First-principles data

Compound  Symmetry  Theory  Electrons per atom (filled shells, Ta 5d)  Band centre from the valence band top (filled shells, Ta 5d) [eV]  Electrons per atom (filled shells, Rh 4d)  Band centre from the valence band top (filled shells, Rh 4d) [eV]  Electrons per atom (filled shells, Cu 3d)  Band centre from the valence band top (filled shells, Cu 3d) [eV]
GaCuRhTa  #216  r2SCAN  4.0  -2.92  8.3  -3.32  9.7  -3.47